MgRuSn4 (space group I4/mcm, #140)
functional: DFT (r2SCAN)
bulk elastic modulus: 85 GPa